Calculated properties

r²SCAN predicts that LaAgZnAs2 (space group P3m1) has a V_zz(Zn) of -1.42 ×10²¹ V/m², an asymmetry parameter of the electric field gradient at Zn of 0.00, a magnitude of e²qQ/h at the Zn site of 4.20 MHz and a highest NQR transition frequency for Zn of 1.26 MHz.
r²SCAN predicts that Ti₂CoSi₂ (titanium cobalt silicide) (space group C2/m) has an atomic volume of 13.8 Å³/atom.
r²SCAN gives MgNi₃Si₆ (magnesium nickel silicide) (space group R3̄m) a bulk resistivity times mean free path along the axis where the product is largest of 20.2 ×10⁻¹⁶ Ω m².
r²SCAN predicts that Ba₃Sc₂UO₉ (barium scandium uranium oxide) (space group P3̄m1) has a distance to the convex hull of 0.0 meV/atom, a crystal binding energy relative to isolated atoms of 6.55 eV atom⁻¹, a density ρ of 6.54 g cm⁻³ and a spin-orbit-corrected formation energy per atom of -3.552 eV atom⁻¹.
HSE gives C14H10ClN3S (space group P-1) a theoretical band-gap energy of 4.05 eV.
r²SCAN gives the La-Cu-Au compound LaCu₂Au₁₀ (space group Fmmm) a total DOS at the Fermi energy calculated with SOC of 0.33 per eV per atom.
r²SCAN gives La2Cu3Ga4Al (space group P-4m2) a real part ε_1 of the complex permittivity for 633 nm light of -1.6 and an ε_2 at 633 nm of 19.
r2SCAN+U predicts that La₃Ti₄O₁₂ (lanthanum titanium oxide) (space group Amm2) has a magnetization M of 0.05 μB per atom.